Computed values

[r²SCAN+rVV10] Br7 Po1 Sb3 in Cm: average Bader volume per Sb atom = 22.6 Å3, average Bader volume per Po atom = 40.2 Å3, average Bader volume per Br atom = 38.0 Å3
[DFT-r2SCAN] In4 O8 Sc1 Sr1 in R3m: free-carrier plasma energy without interband screening = 2.26 eV, lowest-energy plasmon = 0.94 eV, interband absorption onset energy = 1.16 eV, spectral width of the transmission window above the plasmon = 0.22 eV, solar-weighted absorptance of an optically thick sample = 82 %, VLT (10 nm film) = 94 %
[DFT-r2SCAN] Ca2 Cu5 Zn5 in Pmmm: position of the reflectivity dip = 400 nm, reflectivity at the bottom of the spectral dip = 38 %
[r²SCAN+rVV10] C11H11F3N2O4S in P-1: E above hull = 292 meV per atom, crystal binding energy relative to isolated atoms = 4.77 eV per atom, density = 1.65 g cm⁻³
[DFT-r2SCAN] MnPt5As in P4/mmm: mean net atomic charge of Mn from Bader analysis = 1.16 e, mean net atomic charge of Pt from Bader analysis = -0.32 e, mean net atomic charge of As from Bader analysis = 0.44 e
[DFT-r2SCAN] Na5EuNbP4 in Cc: hole effective mass m_h* normal to the (001) plane = 22 m0
[DFT-r2SCAN] phosphoryl nitride in Cc: C11 = 104 GPa, C12 = 2.8 GPa, C13 = 45.5 GPa, C22 = 111 GPa, C23 = 47.2 GPa, C33 = 152 GPa
[DFT-r2SCAN] CuNbSe2 in P63mc: spectral reflectance R(λ) at 450 nm = 39 %, spectral reflectance R(λ) at 550 nm = 40 %, spectral reflectance R(λ) at 633 nm = 45 %, spectral reflectance R(λ) at 650 nm = 45 %
[r²SCAN+rVV10] Ti5Te8 in C2/m: net magnetization = 0.00 μ_B/atom
[DFT-r2SCAN] Au2 Ge2 Mg2 Sr1 in R-3m (remark: metallic, and in good metals electrons carry most of the heat): B/G = 1.69, P-wave velocity V_P = 4.03 km/s, shear sound velocity = 2.32 km/s, v_m = 2.57 km/s, Debye temperature T_D = 274 K, amorphous limit of the lattice thermal conductivity = 0.62 W m⁻¹ K⁻¹
[DFT-r2SCAN] Ca5 Ni1 in Pnma: nearest-neighbour Ca–Ni distance = 2.83 Å
[DFT-HSE06] Ba1 Ca2 O5 Rh1 in Immm: calculated bandgap = 1.50 eV